DFT results

We ran r2SCAN+rVV10 on wurtzite GaN with B on 4.17% of the cation sites ((0001) film at +2% biaxial strain, one quasi-random Ga46B2N48 cell) (remark: not checked against measurements) and found that its thickness-extensional coupling factor squared, k_t² is 2.7 %.
When Al0.67Sc0.33N (wurtzite), Y content 16.7% of cation sites ((0001) film, εxx = εyy = 0%, single SQS cell (Al24Sc16Y8N48)) is calculated with r²SCAN (remark: the same calculation in r2SCAN+rVV10 missed its lab check), the thickness-extensional coupling factor squared, k_t² is 25.2 %.
We ran r²SCAN on wz-Al0.67Sc0.33N containing compensating V_cation (2.08% of cation sites) and V_N (2.08% of N sites) (cell and ions relaxed to zero stress, single Al31Sc16N47 SQS cell) (remark: the same calculation in r2SCAN+rVV10 missed its lab check) and found that its thickness-extensional coupling factor squared, k_t² is 21.5 %.
When Zn-Ti co-doped wurtzite AlN with 12.5% Zn and 12.5% Ti on the cation sites (cell and ions relaxed to zero stress, single Al36Zn6Ti6N48 SQS cell) is calculated with r2SCAN+rVV10 (remark: this method missed its lab check), the thickness-extensional coupling factor squared, k_t² is 8.7 %.
When Al0.75Sc0.25N (wurtzite), La content 8.33% of cation sites ((0001) film, εxx = εyy = -3%, single SQS cell (Al32Sc12La4N48)) is calculated with GGA-PBEsol (remark: the same calculation in r2SCAN+rVV10 missed its lab check), the thickness-extensional coupling factor squared, k_t² is 9.3 %.
We ran r2SCAN+rVV10 on Zn-Sn co-doped wurtzite GaN with 12.5% Zn and 12.5% Sn on the cation sites (cell and ions relaxed to zero stress, single Ga36Zn6Sn6N48 SQS cell) (remark: not checked against measurements) and found that its thickness-extensional coupling factor squared, k_t² is 2.3 %.
When wurtzite Al0.67Sc0.33N with Zn on 4.17% of the cation sites and Si on 4.17% of the cation sites (stress-free, one quasi-random Al28Sc16Si2Zn2N48 cell) is calculated with GGA-PBEsol (remark: the same calculation in r2SCAN+rVV10 missed its lab check), the thickness-extensional coupling factor squared, k_t² is 22.9 %.
We ran LDA on Li-Zr co-doped wurtzite GaN with 2.08% Li and 4.17% Zr on the cation sites (cell and ions relaxed to zero stress, single Ga45Zr2LiN48 SQS cell) (remark: not checked against measurements) and found that its thickness-extensional coupling factor squared, k_t² is 2.6 %.